formula  space group  system  method  result
MgZn6O7  R3m  +3% biaxial strain in the (0001) plane, other dimensions held  PBEsol  harmonic average of the effective mass of holes over crystal directions 0.473 m_e; strain energy per atom 20.01 meV per atom; direction-averaged in-plane stress σip (positive for tension) 8.768 GPa
GeBi2SeTe3  -  sheet  PBE  harmonic average of the effective mass of holes over crystal directions 0.798 m_e